Simulation summary

Pd2Ga (P-62m) by DFT (LDA) => calculated band gap 0.00 eV